Calculated properties

Crystal & Symmetry & System & Theory & Isomer shift against Ir metal (Ir) [mm/s] \\
\hline
V-Ni-Ir compound VNi6Ir2 & C2/m & Ir-193 Mossbauer data & r2SCAN & 1.12 \\
Ti-Ir-In compound Ti4IrIn & C2/m & Ir-193 Mossbauer data & r2SCAN & 1.62 \\
Na5IrO6 & C2/m & 193Ir Mössbauer spectrum & r2SCAN & 1.57 \\
iron iridium sulfide FeIrS4 & P21/c & Ir-193 Mossbauer data & r2SCAN & -0.51 \\
calcium iridium silicide CaIr4Si3 & P4/mmm & Ir-193 Mossbauer data & r2SCAN & -0.17 \\
Fe-Rh-Ir compound Fe2Rh5Ir & I4/mmm & Ir-193 Mossbauer data & r2SCAN & 0.80 \\
lanthanum iridium silicide La2IrSi & Amm2 & Ir-193 Mossbauer data & r2SCAN & 1.53 \\
Mg-Ir-Ga compound MgIr2Ga3 & Cmmm & Ir-193 Mossbauer data & r2SCAN & -0.39 \\